Cu3BiSe4 (space group I-42m) | HSE06 hybrid DFT | net magnetic moment 0.00 μB per atom
Mg16Sn15SiO48 (space group R3) | r²SCANh | net magnetic moment 0.00 μB per atom
Cu2ZnSiSeS3 (space group Pc) | HSE06 hybrid DFT | net magnetic moment 0.00 μB per atom
SnHgAg2SeS3 (space group Pc) | HSE06 hybrid DFT | net magnetic moment 0.00 μB per atom